Q: What does r²SCAN give for W segregated at the Σ9 (221)[1-10] symmetric tilt grain boundary in fcc Rh (solute concentration at the boundary of 1 atom/0.87 nm²) (remark: this method missed its lab check)?
A: The energy change on moving the solute from a substitutional site in bulk Rh to the most stable segregation site is -0.17 eV.